Calculated properties

non-crystalline In-Zn oxide of metal composition In:Zn = 2:1, In atom (bonded to 6 O; 2.87 Å from the defect) at interstitial H (charge -1; as a hydroxyl; nearest metals Zn at 2.5 Å, In at 2.5 Å, Zn at 2.5 Å, In at 2.9 Å and Zn at 3.1 Å) | r²SCAN (remark: not checked against measurements; a learned potential made the glass; it may ionize in a larger cell; metals trap two of the electrons, and in HSE06 such forms are almost never as stable as charge +1; without the cell's charged background, about 0.2 eV higher per unit of positive charge; with the core hole its sign may differ) | initial-state In 1s binding-energy shift (relative to its element's mean in the defect-free film): -0.22 eV | initial-state In 1s binding-energy shift (relative to the same atom without the defect): 0.54 eV
amorphous In2O3, In atom (bonded to 5 O; 3.16 Å from the defect) at interstitial H (charge +1; as a hydroxyl; nearest metals In at 2.6 Å, In at 2.7 Å, In at 2.7 Å, In at 2.9 Å and In at 2.9 Å) | r²SCAN (remark: not checked against measurements; a learned potential made the glass; without the cell's charged background, about 0.2 eV higher per unit of positive charge; with the core hole its sign may differ) | initial-state In 1s binding-energy shift (relative to its element's mean in the defect-free film): 0.12 eV | initial-state In 1s binding-energy shift (relative to the same atom without the defect): 0.17 eV